PBEsol run on rocksalt zirconium nitride, (001) face, 13.7 Å slab finished: surface energy = 1.60 J/m²
PET-OMAD-S (machine-learned potential) run on TaAsP [C2/m], (100) face, 12.1 Å slab finished: surface energy = 1.64 J/m²
PET-OMat-S (machine-learned potential) run on Sn2CuPt [Pnnm], (010) face, 3.5 Å slab finished: surface energy = 0.80 J/m²
PBE run on CrScC2 [P63/mmc], (11-20) face, 8.1 Å slab (remark: doubtful) finished: surface energy = 2.59 J/m²
PBEsol run on Cs2InAlBr4Cl2 [I4/mmm], (100) surface, 11.9 Å film (remark: doubtful: the cell's symmetry or starting geometry may have kept it from a lower structure) finished: surface energy = 0.16 J/m²
PET-OMAD-S (machine-learned potential) run on tantalum pentoxide (Ta2O5) [Pmmn], (010) face, 6.6 Å slab (remark: doubtful) finished: surface energy = 0.78 J/m²
PBE run on InScN2 [P4/mmm], (110) face, 9.1 Å slab (remark: doubtful: it includes the strain energy of another functional's geometry) finished: surface energy = 0.79 J/m²
PET-OMAD-S (machine-learned potential) run on VWO4 [Cmmm], (010) face, 13.5 Å slab finished: surface energy = 0.96 J/m²
EAM (force field) run on Ag2Mg [Immm], (001) face, 8.8 Å slab finished: surface energy = 1.12 J/m²
PBEsol run on AlIn2P2Sb [Imm2], (010) face, 10.6 Å slab finished: surface energy = 0.66 J/m²
LDA run on rutile HfO2 [P42/mnm], (001) surface, 9.6 Å film (remark: doubtful: it includes the strain energy of another functional's geometry) finished: surface energy = 2.08 J/m²
r²SCAN run on Zn3MgO4 [P3m1], (11-20) face, 4.9 Å slab (remark: doubtful: it includes the strain energy of another functional's geometry) finished: surface energy = 1.30 J/m²
r2SCAN+D3(BJ)-ATM run on GaAl5As6 [P31m], (10-10) face, 18.2 Å slab (remark: doubtful: it includes the strain energy of another functional's geometry) finished: surface energy = 0.90 J/m²
PBEsol run on rocksalt scandium monoselenide [Fm-3m], (001) face, 10.8 Å slab finished: surface energy = 0.43 J/m²
PET-OMAD-S (machine-learned potential) run on C16 NiZr2 [I4/mcm], (101) face, 10.2 Å slab finished: surface energy = 1.82 J/m²
EAM (force field) run on L10 AuCu [P4/mmm], (110) surface, 4.0 Å film finished: surface energy = 1.36 J/m²
PBE+D3(BJ) run on α-quartz SiO2 [P3221], (0001) surface, 9.2 Å film (remark: doubtful: it includes the strain energy of another functional's geometry) finished: surface energy = 2.34 J/m²; vs expt.: SiO2 (quartz, P3121): mean surface energy = 0.78 J/m² (powder)
MACE-MPA-0 (machine-learned potential) run on B2 FeCo, (110) face, 16.1 Å slab finished: surface energy = 2.43 J/m²
PBE run on SnTiSr2O6 [P4/mbm], (100) face, 11.3 Å slab finished: surface energy = 0.89 J/m²
PBEsol run on TiNb4AlC2 [P-6m2], (11-20) surface, 7.7 Å film finished: surface energy = 2.80 J/m²
r²SCAN run on silver perrhenate scheelite, (001) face, 8.7 Å slab finished: surface energy = 0.29 J/m²
r²SCAN run on HfZrO4 [Cmmm], (100) surface, 13.7 Å film finished: surface energy = 1.12 J/m²
PBE+D3(BJ) run on GeSiO4 [C2], (001) face, 19.0 Å slab (remark: doubtful: it includes the strain energy of another functional's geometry) finished: surface energy = 1.32 J/m²
PBEsol run on hcp Cu [P63/mmc], (10-10) surface, 13.1 Å film finished: surface energy = 1.71 J/m²; vs expt.: Cu (fcc, Fm-3m): mean surface energy = 1.7 J/m²
PBEsol run on RhLaSi3 [I4mm], (100) face, 6.4 Å slab finished: surface energy = 1.35 J/m²
vdW-DF-cx run on germanium dioxide (GeO2) [P43212], (100) face, 10.0 Å slab finished: surface energy = 0.59 J/m²
rev-vdW-DF2 run on BiPdHf [I4mm], (110) face, 11.9 Å slab finished: surface energy = 1.20 J/m²
PET-OMAD-S (machine-learned potential) run on β′-ZnCu, (110) face, 6.3 Å slab finished: surface energy = 1.30 J/m²
PBE run on CaF2-type platinum dialuminide, (111) face, 10.2 Å slab (remark: doubtful: it includes the strain energy of another functional's geometry) finished: surface energy = 1.20 J/m²
MACE-MPA-0 (machine-learned potential) run on Cd2HgS2Se [P3m1], (11-20) face, 8.4 Å slab finished: surface energy = 0.22 J/m²
MEAM (force field) run on NiAl2 [Immm], (001) surface, 4.0 Å film finished: surface energy = 1.09 J/m²
LDA run on Hg2CdMg2S2Te3 [Cm], (010) face, 8.7 Å slab finished: surface energy = 0.35 J/m²